Calculated properties

rev-vdW-DF2//r²SCAN+rVV10 gives the etch step (*O)3Si(OH) + HF(g) + NH3(g) → (*O)2SiF(OH) + *OH + NH3(g) (HF breaking the Si-O back bond, with NH3 as the proton's relay) on amorphous SiO2 terminated with free OH groups at 1.4 per nm² (initial d(Si-O) = 1.62, 1.64, 1.64, 1.66 Å at the reacting Si, 1.66 Å bond broken, cell area 1.45 nm²) (remark: r2SCAN+rVV10 missed its lab check on barriers; a higher saddle may lie on the way; one patch of a glass that a learned potential made; one site of one small amorphous model; the barrier may be largely the molecule's release from another site; the saddle may be that of another motion; the surface is metastable, as it has a lower form) an activation barrier (from the adsorbed state) of 1.08 eV, a transition-state energy (relative to the separated reactants) of -0.89 eV and a reverse barrier (from the adsorbed products) of 1.77 eV. HSE06-D3(BJ)//r²SCAN+rVV10 gives the reaction O-H* + O-Si(SiCl3)Cl2* → (O)2Si(SiCl3)Cl* + HCl (later ligand exchange; following O-H* + Si2Cl6 → O-Si(SiCl3)Cl2* + HCl; the grafted Si is bonded to two O and one OH of the surface; SiCl3 = trichlorosilyl) on hydroxylated monoclinic HfO2(001), with 7.6 bridging OH per nm² (1.06 nm² cell) a calculated gap of the thin slab with its surface states (before the step) of 4.78 eV, a highest occupied level of the slab (before the step, relative to vacuum) of -7.55 eV, a lowest unoccupied level of the slab (before the step, relative to vacuum) of -2.78 eV, a calculated gap of the thin slab with its surface states (after the step, with any gaseous product gone) of 5.56 eV, a highest occupied level of the slab (after the step, with any gaseous product gone, relative to vacuum) of -7.85 eV and a lowest unoccupied level of the slab (after the step, with any gaseous product gone, relative to vacuum) of -2.29 eV.